With r2SCAN with HSE06 band edges, we obtain for Ti_Y in YAG (Al5Y3O12) (Ia-3d) a (0/+1) defect level above the top of the valence band of 3.26 eV, a (0/+1) defect level below the bottom of the conduction band of 2.99 eV, a (-1/0) defect level above the top of the valence band of 5.02 eV and a (-1/0) defect level below the bottom of the conduction band of 1.24 eV.
Calculations on migration of the Ca interstitial in Ca3SiO (Imma) (ion charge: 2, path: the easiest) with r2SCAN on a learned potential's paths yield a migration barrier of 0.26 eV.
Calculations on Ga_i in GaAuS2 (Cc) (Δμ at the growth limit of lowest defect ΔHf) with r2SCAN with HSE06 band edges yield an energy of defect formation with the Fermi level at the gap centre of 3.04 eV.
Calculations on the (10-11) SnMgNa2 surface (P63/mmc) (Na-terminated, with NaMg beneath, from the bulk band edges) with DFT-HSE06 yield an electron affinity of 2.6 eV.